crystal; symmetry; case; method; near-Fermi-level density of states (DOS, window half-width ≈ 0.4 eV) [states/eV per atom]; spin polarisation in the vicinity of the Fermi level [%]; largest on-site spin moment [Bohr magnetons]
Cd1 Mg1 Mn1 O3; P3m1, #156; lattice parameters set to MgCdZnO3 values; DFT-PBEsol; 0.116; 46.32; 4.303